- ordered Cs$_{0.5}$Li$_{1.5}$S (P$\bar{3}$m1), +1% (0001) biaxial strain: PW91 volume 34.1 Å3/atom